DFT results

| Crystal | System | Theory | Remark | Result |
|---|---|---|---|---|
| bare MgO(100) | surface O atom (bonded to 5 Mg, and to C of the adsorbate; 0.1 Å above the adsorbate-free surface's top heavy atom) beside intact adsorbed CO2, coverage 0.71 per nm² | r²SCAN+rVV10 | - | distance from O to its nearest bonded Mg neighbour 2.20 Å; max. O-Mg bond distance 2.24 Å; O–C bond length to the adsorbate 1.43 Å |
| amorphous multicomponent oxide with In, Ga and Zn cations in a mole ratio of 3:1:2 | O atom (neighbours Zn at 1.95 Å (which has 3 O), In at 2.17 Å (6 O), In at 2.20 Å (6 O), In at 2.23 Å (6 O); 2.58 Å from the defect) at interstitial H (charge 0; as H on metal; nearest metals Zn at 1.7 Å, Zn at 1.8 Å, Zn at 3.0 Å, In at 3.6 Å and In at 3.7 Å) | LAK on r²SCAN geometries | a learned potential made the glass; the structure isn't a minimum in HSE06; this form is never the stable one in HSE06 | spin-up minus spin-down s-electron count in the atomic PAW sphere 0.003 electrons; p component of the local spin magnetization in the PAW sphere 0.101 electrons |
| interstitial N inside the layer of free-standing monolayer MoSi2N4 | - | dielectric-dependent range-separated hybrid r²SCAN | - | most positive stable charge state 1 e; q_min (stable charge states) -1 e |
| the first transition state in the aqueous cleavage of the Si-Si bond of SiF-Si under the dimer of a nine-atom cage cut from Si(100) and capped with H (a cluster model of silicon) by OH⁻ | 3 further explicit waters, etchant at 1 mol/L, associative path; at this point: Si-O forms and H transfer | ωB97M-V/SMD//B3LYP-D4 | - | Si–Si(leaving group) Wiberg bond index 0.96; IAO partial charge of the central Si 0.63 e; IAO charge q(Si) of the leaving atom 0.21 e; Si-O Wiberg bond order (forming bond) 0.05 |
| an extra La atom in hydrogenated amorphous silicon nitride (SiN:H) with 20% H | charge 0, mean over cells' lowest sites | DD-PBE0 on r²SCAN geometries | not checked against measurements; the glass is a bond-switching model; charge or spin leaves the guest in some cells; the guest binds to a flaw of the glass in some cells | dissolution energy with respect to a free La atom -5.74 eV |
| polar orthorhombic (Pca21) Hf0.5Zr0.5O2 with Ce on 6.25% of the cation sites | (111) film at -3% biaxial strain, one quasi-random Hf15Zr15Ce2O64 cell, uniform polarization reversal with oxygen crossing the cation planes, through Pbcm | r²SCAN+rVV10 | - | V_TS per cation 32.28 Å^3; calculated bandgap (at the transition state) 2.37 eV |
| a-Al2O3 slab with 7.2 surface OH per nm² | reaction [C6H6N]* + Ru(tmm)(CO)3 → [C6H6N]Ru(tmm)(CO)2* + CO (Ru(tmm)(CO)3 = tricarbonyl(trimethylenemethane)ruthenium) at a full inhibitor layer of aniline (bound by aniline + OH* → C6H6N* + H2O; 4.5 per nm²), 1.11 nm² supercell, gas pressure 10 Pa | transition-state theory on optB88-vdW//r²SCAN+rVV10 | not checked against measurements; from a constrained structure, not a true saddle; one patch of a glass that a learned potential made; the final products' energy is unknown; the slab has a lower form; with estimated vibrations | log₁₀ of the net reaction rate per surface site (s⁻¹) at 150 °C, side reactions ignored -78.6; log₁₀ of the net reaction rate per surface site (s⁻¹) at 250 °C, side reactions ignored -63.9; log₁₀ of the net reaction rate per surface site (s⁻¹) at 350 °C, side reactions ignored -53.9 |
| surface step CH3CO(ads) → CH3C(ads) + O(ads) on CsCl-structured RuSi(110) with mixed Ru/Si termination | - | harmonic transition-state theory on r²SCAN+rVV10//rev-vdW-DF2 | the same calculation in rev-vdW-DF2 missed its lab check on barriers | 200 °C forward rate constant, log10(k/s⁻¹) 0.8; 300 °C forward rate constant, log10(k/s⁻¹) 2.7; 400 °C forward rate constant, log10(k/s⁻¹) 4.1; log₁₀(k_−1/s⁻¹), reverse step, per site with θ = 1 for each reacting adsorbate, T = 300 °C 0.4 |